DFT results

the reaction Si2H6* → 2 SiH3* on Rh(111) precovered with 4.0 Cl per nm², 1.01 nm² cell
functional: harmonic transition-state theory on rev-vdW-DF2
remark: this method missed its lab check on clean surfaces' barriers; the path may rise further; any barrier to entering the layer is left out; only an estimate, as no saddle converged; further bonds break past the saddle
log10 of the reaction probability per collision from the gas (300 °C, if the layer doesn't block it): 0.0

Cu (Fm-3m), free-standing 0.72 nm thick (100) film, 4 atomic layers, 300 K, current along [001]
functional: RPBE on rescaled r2SCAN geometries
remark: not checked against measurements
ballistic conductance per width: 9.86 G₀/nm
ballistic conductance per cross-sectional area: 1.04 ×10¹⁵ S/m²
ratio to the bulk's ballistic conductance per area: 0.990
ratio to the bulk's conductivity (at the same constant relaxation time): 0.919

gas-phase dissociation isoprene⁺ → CH3C(CH2)CHCH + H⁺, parent molecule: 2-methyl-1,3-butadiene
functional: ωB97M-V//ωB97X-D3(BJ)
remark: not checked against measurements
dissociation energy at 0 K: 9.62 eV

interstitial hydrogen near the interface between HfO2 and Si(001), upper (001) Si/HfO2 face, interface 1, 3.7 Å into Si, bonded to 2 Si (charge +1) or 1 Si (charge -1)
functional: r2SCAN
remark: one site in one model; its depth differs with its charge; the same calculation in HSE06 missed its lab check
effective correlation energy U (charge 0): 0.15 eV

diamond cubic elemental silicon, Co at a substitutional site, charge 0, spin 1/2, about C3v symmetry, nucleus: Co with 4 Si at 2.31 to 2.33 Å, part of the defect and with the most spin
functional: HSE06
remark: transition-metal guests' couplings missed their lab check; not fully relaxed; may be spin-contaminated; the orbital term is left out, and may be large
isotropic ⁵⁹Co hyperfine coupling a: -99.3 MHz
axial ⁵⁹Co hyperfine coupling b (A∥ = a + 2b): 77.1 MHz

an extra Al atom in amorphous Sc2O3, charge +3, Fermi level at mid-gap, mean over cells' lowest sites
functional: PBEsol on r2SCAN geometries
remark: not checked against measurements; a learned potential made the glass; the glass settled further in some cells
solution energy (against bulk Al): -4.03 eV
solution energy (against a free Al atom): -7.84 eV

monatomic oxygen adsorbed on the (0001) facet of Ru after adsorption of ethyl-Cp groups to an areal density of 1.3 nm⁻², surface cell area 1.59 nm²
functional: optB88-vdW//rev-vdW-DF2
remark: the same calculation in rev-vdW-DF2 missed its lab check on clean surfaces
formation energy (against H2O(g) and H2(g)): -0.72 eV

InGaZnO4 (indium gallium zinc oxide) (P2/m), native O interstitial complexed with an Al dopant on a Zn site, Ga and Zn ordered in rows, charge 0, spin 1/2, about C1 symmetry, nucleus: Ga with 5 O at 1.82 to 2.18 Å, 1.82 Å from the atom with the most spin
functional: PBEsol on HSE06 geometries
remark: this charge is never the stable one; the isotropic part lacks core polarization
isotropic ⁶⁹Ga hyperfine coupling a: -59.8 MHz
axial ⁶⁹Ga hyperfine coupling b (A∥ = a + 2b): 1.40 MHz

OH-terminated β-Ga2O3(010) with 5.8 terminal and 5.8 bridging hydroxyls per nm², surface O atom (bonded to 2 Ga, and to Mo of the adsorbate; 1.9 Å below the adsorbate-free surface's top heavy atom) beside the adsorbed product of the step O-H* + MoO2Cl2 → O-MoO2Cl* + HCl, surface coverage 0.73 nm⁻²
functional: r2SCAN+rVV10
remark: the product may have lower forms
shortest bond length O-Ga: 1.86 Å
longest bond length O-Ga: 1.98 Å
bond length O-Mo (to the adsorbate): 1.94 Å

BH2Br on the (110) surface of tungsten
functional: detailed balance with unit sticking on RPBE//rev-vdW-DF2
remark: the same calculation in rev-vdW-DF2 missed its lab check on binding energies
log10 of the desorption rate constant in s⁻¹ (200 °C): -6.9
log10 of the desorption rate constant in s⁻¹ (300 °C): -2.8
log10 of the desorption rate constant in s⁻¹ (400 °C): 0.2

gaseous Ti(NEtMe)2⁻, doublet, anion of: bis(ethylmethylamido)titanium
functional: r2SCAN-D4//ωB97X-D3(BJ)
electronic energy of the quartet relative to the doublet: 0.15 eV

Cl substituting for Sc at the Σ5 (310)[001] symmetric tilt grain boundary in L12 Al3Sc, GB solute coverage = 0.95 atoms nm⁻²
functional: r2SCAN
remark: not checked against measurements
segregation energy from the same sort of site in bulk Al3Sc (negative if bound) (most stable site): -1.96 eV

elementary step Al(N(CH3)2)3* + TiI4* → Al(N(CH3)2)3I* + TiI3* on γ-TiAl(110) with Al termination
functional: optB88-vdW//rev-vdW-DF2
remark: this method puts whole depositions too far uphill; an adsorbed state has a lower form, perhaps behind a barrier
reaction energy (each species adsorbed separately): -1.25 eV

the aqueous cleavage of the Si-H bond of Si(OSiH3)(SiH3)(OH)-H (a cluster model of silicon with oxygen) by F⁻, 3 further explicit waters, etchant at 1 mol/L, associative path
functional: r2SCAN-D4/SMD//B3LYP-D4
remark: this method missed its lab check; the change with temperature is unreliable
log10 of the Eyring rate per bond in s⁻¹ (80 °C, 1 mol/L of etchant): 4.1

amorphous In-Ga-Zn oxide (In:Ga:Zn = 1:4:1), Ga atom (bonded to 4 O; 3.34 Å from the defect) at an O vacancy holding one H (charge +1; as H on metal; the missing O was bonded to 1 In and 2 Ga; nearest metals Ga at 1.9 Å, In at 2.5 Å, Ga at 2.9 Å, Ga at 2.9 Å and Ga at 3.3 Å)
functional: LAK on r2SCAN geometries
remark: such values missed their lab check; a learned potential made the glass
quadrupole coupling C_Q of ⁷¹Ga: 16.0 MHz

bare MgO(100), C atom (bonded to 2 O, and to O of the surface) of intact adsorbed CO2, coverage 0.71 per nm²
functional: r2SCAN on r2SCAN+rVV10 geometries
remark: less sure, as electrons probably drifted into a level that the hole pulls down
Bader charge of C (with the core hole, counting its charge): 0.86 e
adsorbate's gain of Bader electrons with the core hole (which overstates the charge transfer): 0.70

fluorinated α-Al2O3 (0001) surface with an F coverage of 10.2 nm⁻², ligand transfer F* + Al(CH3)3 → CH3* + AlF(CH3)2, which hands CH3 to a top Al atom (originally bonded to 2 O and 2 F), 1.37 nm² surface cell
functional: r2SCAN+rVV10
remark: not checked against measurements; the starting site has a lower form
adsorption energy before reaction (negative if bound): -1.50 eV
reaction energy (from the separated reactants to the separated products): -0.43 eV
reaction energy (from the separated reactants to the adsorbed products, before desorption): -1.65 eV
desorption energy of the gaseous product: 1.21 eV

polar orthorhombic Hf0.5Zr0.5O2 doped with 6.25% Y (cation-site basis) with both compensating (1.56%) and uncompensated (3.12%) vacancies on the O sites, at zero stress, one Hf15Zr15Y2O61 SQS realization, spatially uniform switching, roles of polar and spacer layers exchanged
functional: HSE06 on r2SCAN+rVV10 geometries
remark: an electronic state is unsure
calculated band gap (at the transition state): 1.83 eV

the gas-phase dissociation RhF(OH)⁻ → Rh(OH)⁻ + F
functional: ωB97M-V//ωB97X-D3(BJ)
remark: not checked against measurements; a ground state's spin is unsure; spin-contaminated
dissociation energy at 0 K: 5.58 eV

gas-phase DEA channel Pt(CO)4 + e⁻ → Pt(CO)3⁻ + CO
functional: r2SCAN-D4//ωB97X-D3(BJ)
remark: not checked against measurements
thermochemical threshold energy at 0 K: -0.81 eV

NH adlayer on the Si-terminated NiSi2(111) surface, surface cell area 1.15 nm²
functional: RPBE//rev-vdW-DF2
remark: not checked against measurements; lies above a mixture of thinner and denser layers in rev-vdW-DF2
mean formation energy per adsorbate (3.5 per nm², against NH3(g) and H2(g)): 0.69 eV

clean Ge(001)-2×1, reaction SiH2Cl2(g) → SiHCl2* + H* (dissociative adsorption) at neighbouring atoms of two dimers in one row (bare Ge and bare Ge), 2.56 nm² cell
functional: rev-vdW-DF2//r2SCAN+rVV10
remark: r2SCAN+rVV10 missed its lab check on barriers
activation barrier (from the adsorbed state): 0.50 eV
transition-state energy (relative to the separated reactants): 0.07 eV
reverse barrier: 1.21 eV
overall barrier (largest rise from any state to a later one): 0.50 eV

NH2O⁻-mediated Si–N bond breaking in the Si(NH2)2F-NHSiH3 cluster model of silicon nitride in water, 3 additional explicit water molecules, 1 M etchant, associative mechanism
functional: B3LYP-D4/C-PCM
remark: this method missed its lab check; probably overstates the barrier, as another protonated group would leave first; ωB97M-V's Si-N barriers are far below those from measured etch rates
Gibbs energy rise at 25 °C (between the two points that set ωB97M-V's barrier): 68.3 kJ/mol

B20 cobalt monosilicide (P2_13), (111) surface orientation, [10-1] transport direction, no grain boundaries, purely diffuse surface scattering
functional: r2SCAN + a Boltzmann size-effect model
remark: not checked against measurements; its bulk resistivity comes from a calculation that missed its lab check; leaves out conduction by topological surface states
square-wire resistivity at 295 K (5 nm wide): 366 μΩ cm
square-wire resistivity at 295 K (10 nm wide): 230 μΩ cm
square-wire resistivity at 295 K (20 nm wide): 156 μΩ cm